Computed values

According to optB86b-vdW, Zr3VIn2C2 (P3m1) has a DOS within ~0.2 eV of EF of 0.409 states/eV per atom.
At the DFT (PBEsol) level, trigonal ZrVInC (P3̄m1) shows a C33 of 228.1 GPa, a C44 of 90.95 GPa, a ν_VRH of 0.233, a polycrystalline longitudinal sound velocity of 5.909 km s⁻¹, a shear sound speed (polycrystalline) of 3.486 km s⁻¹ and a ΘD (elastic) of 461.2 K.